Compound	Symmetry	Functional	Result
YbAgSi	P-62m	r2SCAN	imaginary part of the interband dielectric function at 0.5 eV 47; imaginary part of the interband dielectric function at 0.75 eV 26; imaginary part of the interband dielectric function at 1 eV 16; imaginary part of the interband dielectric function at 1.25 eV 12; imaginary part of the interband dielectric function at 1.5 eV 11; imaginary part of the interband dielectric function at 2 eV 13
Pd6Cu3Ag2	R-3m	r2SCAN	imaginary part of the interband dielectric function at 3 eV 9.7; imaginary part of the interband dielectric function at 5 eV 5.3
BaMgPt	Pnma	r2SCAN	imaginary part of the interband dielectric function at 0.5 eV 42; imaginary part of the interband dielectric function at 0.75 eV 43; imaginary part of the interband dielectric function at 1 eV 37; imaginary part of the interband dielectric function at 1.25 eV 31; imaginary part of the interband dielectric function at 1.5 eV 21; imaginary part of the interband dielectric function at 2 eV 11
MoB2	P63/mmc	r2SCAN	imaginary part of the interband dielectric function at 0.5 eV 37; imaginary part of the interband dielectric function at 0.75 eV 79; imaginary part of the interband dielectric function at 1 eV 42; imaginary part of the interband dielectric function at 1.25 eV 30; imaginary part of the interband dielectric function at 1.5 eV 21; imaginary part of the interband dielectric function at 2 eV 14
Y6NiSe5	C2/m	r2SCAN	imaginary part of the interband dielectric function at 0.5 eV 36; imaginary part of the interband dielectric function at 0.75 eV 23; imaginary part of the interband dielectric function at 1 eV 18; imaginary part of the interband dielectric function at 1.25 eV 15; imaginary part of the interband dielectric function at 1.5 eV 11; imaginary part of the interband dielectric function at 2 eV 5.3
Pd3Ge	Pnma	r2SCAN	imaginary part of the interband dielectric function at 3 eV 12; imaginary part of the interband dielectric function at 5 eV 6.9
Mo3Pt2N	P4132	r2SCAN	imaginary part of the interband dielectric function at 3 eV 24; imaginary part of the interband dielectric function at 5 eV 11
MgHfRuRh	F-43m	r2SCAN	imaginary part of the interband dielectric function at 0.5 eV 43; imaginary part of the interband dielectric function at 0.75 eV 23; imaginary part of the interband dielectric function at 1 eV 19; imaginary part of the interband dielectric function at 1.25 eV 16; imaginary part of the interband dielectric function at 1.5 eV 24; imaginary part of the interband dielectric function at 2 eV 12